{"formula": "orthorhombic ZrCuTlSe3", "sg": "Cmcm", "case": "neutral Zr on the Tl site, 36-atom cell, from the pure elements", "xc": "SG4", "remark": "doubtful: it includes the strain energy of another functional's geometry", "formation energy [eV]": -0.24}
{"formula": "martensitic SnCo2Nb", "case": "neutral Co vacancy (site 1 of 2), 32-atom cell, from the pure elements", "xc": "HSE06", "remark": "doubtful: it includes the strain energy of another functional's geometry", "formation energy [eV]": 0.40}
{"formula": "monoclinic NiMgP2O7", "sg": "C2", "case": "neutral O vacancy (site 3 of 4), 33-atom cell, from the pure elements", "xc": "r²SCAN-L", "remark": "doubtful: it includes the strain energy of another functional's geometry", "formation energy [eV]": 4.04}
{"formula": "triclinic Sn3Ga3Nb10", "sg": "P1", "case": "neutral Nb vacancy (site 5 of 6), 32-atom cell, from the pure elements", "xc": "r2SCAN", "formation energy [eV]": 1.84}
{"formula": "IrPdCuGa", "sg": "F-43m", "case": "neutral Cu-on-Ga antisite, 32-atom cell, from the pure elements", "xc": "r2SCAN", "formation energy [eV]": 1.83}
{"formula": "AgSAsO", "sg": "P21", "case": "neutral As-on-S antisite (site 1 of 2), 32-atom cell, from the pure elements", "xc": "HSE06", "remark": "doubtful: it includes the strain energy of another functional's geometry", "formation energy [eV]": 1.70}
{"formula": "trigonal Zn3HgSTe3", "sg": "P3m1", "case": "neutral Te vacancy (next to 3 Hg and 1 Zn), 32-atom cell, from the pure elements", "xc": "r²SCAN+SOC", "remark": "doubtful: it includes the strain energy of another functional's geometry", "formation energy [eV]": 1.17}
{"formula": "rhombohedral AlInMg3O6", "sg": "R3m", "case": "neutral O vacancy (site 6 of 6), 33-atom cell, from the pure elements", "xc": "PBEsol", "formation energy [eV]": 4.73}
{"formula": "orthorhombic Ti2ZrBa3O9", "sg": "Amm2", "case": "neutral Zr self-interstitial, 30-atom cell, from the pure elements", "xc": "PBEsol", "formation energy [eV]": 5.54}
{"formula": "tetragonal Ga2Nb5Sb", "sg": "I4/mcm", "case": "neutral Nb self-interstitial, 32-atom cell, from the pure elements", "xc": "r²SCAN+SOC", "remark": "doubtful: it includes the strain energy of another functional's geometry", "formation energy [eV]": 4.96}
{"formula": "trigonal CdPb2SeTe2", "sg": "P3m1", "case": "neutral Te vacancy (next to 3 Cd and 3 Pb), 24-atom cell, from the pure elements", "xc": "HSE06", "remark": "doubtful: it includes the strain energy of another functional's geometry", "formation energy [eV]": 2.08}
{"formula": "orthorhombic Hg4Se3Te", "sg": "Pmn2_1", "case": "neutral Se on the Te site, 32-atom cell, from the pure elements", "xc": "AM05", "remark": "doubtful: it includes the strain energy of another functional's geometry", "formation energy [eV]": -0.05}
{"formula": "tetragonal Al2Cu2Ag", "sg": "P4/mbm", "case": "neutral Al on the Ag site, 40-atom cell, from the pure elements", "xc": "HSE06", "remark": "doubtful: it includes the strain energy of another functional's geometry", "formation energy [eV]": 0.55}
{"formula": "orthorhombic Ta3HfSi2", "sg": "Fmm2", "case": "neutral C interstitial defect, 36-atom cell, from the pure elements", "xc": "OFR2", "remark": "doubtful: it includes the strain energy of another functional's geometry", "formation energy [eV]": 1.04}
{"formula": "rhombohedral Ca2SrTeO6", "sg": "R-3", "case": "neutral Sr vacancy, 40-atom cell, from the pure elements", "xc": "LDA", "remark": "doubtful: it includes the strain energy of another functional's geometry", "formation energy [eV]": 9.05}
{"formula": "tetragonal Ga4ZnNi3Y2", "sg": "P-4m2", "case": "neutral Ni vacancy (5-fold site), 30-atom cell, from the pure elements", "xc": "r²SCAN+rVV10", "remark": "doubtful: it includes the strain energy of another functional's geometry", "formation energy [eV]": 1.01}
{"formula": "rhombohedral Al4InP4As", "sg": "R3m", "case": "neutral In vacancy, 40-atom cell, from the pure elements", "xc": "SevenNet-l3i5 (machine-learned potential)", "formation energy [eV]": 2.59}
{"formula": "TaCo2Cu", "sg": "P4/mmm", "case": "neutral Ta-on-Co antisite, 32-atom cell, from the pure elements", "xc": "PBEsol", "formation energy [eV]": 2.06}
{"formula": "rhombohedral Hf6O", "sg": "R-3", "case": "neutral H interstitial defect, 28-atom cell, O-rich", "xc": "HSE06", "remark": "doubtful: it includes the strain energy of another functional's geometry", "formation energy [eV]": -0.20}
{"formula": "tetragonal AgCsCl3", "sg": "I4/mmm", "case": "neutral Ag vacancy (6-fold site), 40-atom cell, from the pure elements", "xc": "r²SCAN-L", "remark": "doubtful: it includes the strain energy of another functional's geometry", "formation energy [eV]": 1.80}
{"formula": "tetragonal BaLiOH", "sg": "P4/nmm", "case": "neutral Ba vacancy, 32-atom cell, from the pure elements", "xc": "r2SCAN", "formation energy [eV]": 7.38}
{"formula": "orthorhombic K6O2ClBr", "sg": "Cmmm", "case": "neutral Li interstitial defect, 30-atom cell, from the pure elements", "xc": "HSE06", "remark": "doubtful: it includes the strain energy of another functional's geometry", "formation energy [eV]": 0.78}
{"formula": "monoclinic Al9CuNiPt4", "sg": "Cm", "case": "neutral Pt vacancy (site 1 of 4), 45-atom cell, from the pure elements", "xc": "PBEsol", "remark": "doubtful", "formation energy [eV]": 2.21}
{"formula": "Y8BTe4S3", "sg": "R-3m", "case": "neutral Y vacancy (3-fold site), 32-atom cell, from the pure elements", "xc": "PBEsol", "formation energy [eV]": 1.93}